Simulation summary

Pd₃C₂O₂ [P3̄1m], wavelength: 775, thickness: 10 by r2SCAN+rVV10 -> CIE 1976 colour parameter b* 8, C*ab 8, flat-surface absorptance averaged over the solar spectrum 57 %, luminous transmittance in daylight (10 nm film) 52 %, width of the photon-energy range with indefinite permittivity 0.73 eV, absolute reflectance anisotropy between polarizations at 775 nm 23 points
Pb₂MgCa [P4/mmm], wavelength: 532, thickness: 10 by GGA-PBEsol -> CIE 1976 colour parameter b* 6, C*ab 7, flat-surface absorptance averaged over the solar spectrum 24 %, luminous transmittance in daylight (10 nm film) 36 %, width of the photon-energy range with indefinite permittivity 0.00 eV, absolute reflectance anisotropy between polarizations at 532 nm 17 points